DFT results

Formula & Symmetry & Case & Method & Calculated minimum direct energy gap [eV] \\
\hline
orthorhombic Cl$_{2}$O$_{2}$Se & Fdd2 & pressurized to 4 GPa & HSE06+D3 & 4.300 \\